DFT results

formula, space group, case, functional, remark, result
LaDyO3, #206, random alloy, r2SCAN meta-GGA, -, volume 16.6 Å³ per atom
β-silicon nitride, -, V(N)–O(N), r2SCAN meta-GGA, -, metastable transition level above valence band (+2/+1) 1.56 eV; metastable transition level above valence band (+1/0) 1.18 eV
monoclinic ZrO2, P21/c, F on O's site next to F on O's site, HSE06 hybrid DFT, -, transition level above valence band (+2/+1) 4.82 eV; transition level below conduction band (+2/+1) 0.39 eV; transition level above valence band (+1/0) 5.02 eV; transition level below conduction band (+1/0) 0.19 eV
hexagonal neodymium copper tin sulfide (Nd3CuSnS7), #173, "(0001) facet, top layer S, then 3 Nd and, on the other side, top layer Sn, then 3 S", r2SCAN meta-GGA, -, mean surface energy 0.75 J/m²; mean tensile surface stress averaged over directions 0.7 N/m
K2Si2O5, Cc, "B on Si's site, site 4a at 0.34 0.48 0.64, in the growth that favours it most", r2SCAN with HSE06 band edges, -, formation energy with Fermi level in mid gap 0.80 eV
Ti5Ge4, Pnma, "(001) surface, ending in 2 Ti over 2 Ti and Ge", r2SCAN meta-GGA, -, tensile surface stress averaged over directions 0.6 N/m
zinc telluride, -, "hydrogen interstitial migration, 1+ charge state", r2SCAN meta-GGA, this method missed its lab check, migration barrier (in all three dimensions) 0.46 eV
monoclinic C2H7MnO8P, #14, -, r2SCAN+U+rVV10, -, layer electron affinity 1.24 eV; layer thickness between outermost nuclei 8.62 Å; layer spacing in the crystal 7.76 Å; shortest contact between layers 1.54 Å
PtN2, Pa-3, Pt vacancy, r2SCAN with HSE06 band edges, further charges may be stable, transition level above valence band (+2/+1) 0.52 eV; transition level below conduction band (+2/+1) 1.93 eV; transition level above valence band (+1/0) 0.81 eV; transition level below conduction band (+1/0) 1.64 eV; transition level above valence band (0/-1) 1.06 eV; transition level below conduction band (0/-1) 1.39 eV
monoclinic calcium tartrate, #15, "V(H) center, Wyckoff position 8f (0.23, 0.22, 0.89)", r2SCAN+rVV10 with HSE06 band edges, -, transition level above valence band (+1/0) 2.44 eV; transition level below conduction band (+1/0) 3.87 eV; transition level above valence band (0/-1) 3.70 eV; transition level below conduction band (0/-1) 2.60 eV
orthorhombic Gd-Al compound GdAl (100), #57, "top layer Al, then Gd", r2SCAN meta-GGA, -, surface energy 1.19 J/m²
trigonal Sr3Ga3Ge2NbO14 (10-10), #150, "top layer O, then Sr, from the bulk band edges", r2SCAN meta-GGA, -, ionization potential 7.33 eV